* CuInMgTe3 (#122): r2SCAN ΔH_f -0.58 eV/atom
* La4Sb2Te (I-42d): r2SCAN+rVV10 ΔH_f -1.42 eV/atom
* Cu3ErSe3 (#162): r2SCAN ΔH_f -0.87 eV/atom
* La3O6Y (#148): r2SCAN+rVV10 ΔH_f -3.77 eV/atom